Computed values

At the DFT (r2SCAN) level, Ti2Rh4Ni2B (I4/mmm) (+1% uniaxial strain along [110]) shows a DOS within ~0.2 eV of E_F of 0.644 states/eV per atom, a strain energy per atom of 0.908 meV per atom and an applied uniaxial stress (σ > 0 for tension) of 2.269 GPa. According to DFT (r2SCAN), YZnAl4 (F-43m) has a DOS within ~0.2 eV of E_F of 0.628 states/eV per atom. At the DFT (PBEsol) level, Ba2RuFeO6 (Fm-3m) shows a DOS within ~0.2 eV of E_F of 0.840 states/eV per atom, a spin polarization around the Fermi energy of 29.65 % and a maximum local spin moment of 3.730 Bohr magnetons. According to TM, PtTaS2Se2 (C2/m) (at the lattice parameters of HfTaS2Se2) has a DOS within ~0.2 eV of E_F of 0.586 states/eV per atom.